First-principles data

At the vdW-DF2 level, the AsH3 adsorption complex on clean Mo(110) (intact molecule, surface coverage 0.89 nm^-2) (remark: at best metastable, as a reacted form is lower in r2SCAN+rVV10) shows a length of the shortest adsorbate-to-surface As-Mo bond of 2.73 Å.